Simulation summary

Calculations on AlSiTe3 [P-31m, no. 162] with HSE06 yield a calculated lowest direct bandgap of 1.86 eV.

With r2SCAN, we obtain for Ge2TeS [P21/m] a D_calc of 4.78 g cm⁻³ and a cohesive energy of the solid of 3.32 eV per atom.

Calculations on Sr3CaSn4O12 [Pm] with HSE06 yield a ΔHf of -2.27 eV per atom.

With r2SCAN, we obtain for CaCu5-type SrCu5(11-21) [P6/mmm, no. 191] a surface energy of 1.09 J/m².

With r2SCAN, we obtain for Sc4BiS2(131) [Cmcm, no. 63] a surface energy of 0.90 J/m².

With r2SCAN, we obtain for LiInW2O8 [C2/c, no. 15] a r2SCAN phonon thermal conductivity in the a direction at 300 K from Boltzmann transport theory of 3.34 W/m-K, a lattice contribution to the thermal conductivity along b at 300 K (Boltzmann transport, r2SCAN meta-GGA) of 2.57 W/m-K, a lattice thermal conductivity along the c axis at 300 K (BTE, r2SCAN) of 5.39 W/m-K, a Λ50 at 300 K (phonon BTE, r2SCAN) of 23.8 nm, a directionally averaged lattice thermal conductivity κl at 300 K for a monoisotopic composition (Peierls–Boltzmann equation, r2SCAN) of 3.78 W/m-K and a τ_4ph⁻¹/τ_tot⁻¹ for heat-carrying modes (r2SCAN-BTE, T = 300 K) of 7.5 %.

Calculations on CaRhAs2(001) [Cmcm, no. 63] with r2SCAN+rVV10 yield a surface energy of 0.76 J/m².

Calculations on TiNb5C5 [C2/m, no. 12] with r2SCAN yield a K0 of 269 GPa.

Calculations on PbZrO4 [P2/c] with G0W0 with spin-orbit coupling yield a calculated band gap of 3.42 eV.

With DD-r2SCANH with spin-orbit coupling, we obtain for BaLu2O4 [Pnma, no. 62] a DD-r²SCANH direct–fundamental gap difference Eg,dir − Eg of 0.00 eV.

With r2SCAN, we obtain for WAl5 [P6322, no. 182] a net spin moment of 0.00 μ_B/atom.

With Boltzmann equation in r2SCAN+rVV10, with Mg's mass set to 65.4, we obtain for MgZn3O4 [Cm, no. 8] (temperature: 300, grain: 20, mass of: Mg, mass: 65.4) an off-diagonal share of the phonon thermal conductivity at 300 K from r2SCAN Boltzmann transport with one atomic species assigned a different mass of 0.52 %, a relative weight of four-phonon processes in the scattering of heat-conducting phonons at 300 K after changing the mass of one atomic species (r2SCAN Boltzmann transport) of 10.9 %, a mean free path Λ50 at which the normalized cumulative κ_lat reaches 0.5 (r²SCAN BTE, one element's mass modified, T = 300 K) of 89.1 nm, a lattice thermal conductivity along the a axis at 300 K from the Boltzmann transport equation in r2SCAN with the atomic mass of one element changed of 38.67 W/m-K, a κl,b (300 K, BTE, r2SCAN, mass substitution on one element) of 40.59 W/m-K and a κL along c at 300 K (r2SCAN BTE, mass of one atomic species changed) of 36.00 W/m-K.

Calculations on Li4Mn3Ti2O10 [P-1, no. 2] with r2SCAN+U yield a volume of 10.1 Å3/atom.

With r2SCAN, we obtain for Ni3Sn2 [Pnma] a K0 of 147 GPa.

Calculations on Ba2TiSi2O8 [P4bm] with r2SCAN yield a net spin moment of 0.00 μ_B/atom.

With HSE06 with spin-orbit coupling where it matters, over all directions, we obtain for SrGa4Se7 [Pmn21, no. 31] an electron effective mass m* of 0.27 m₀.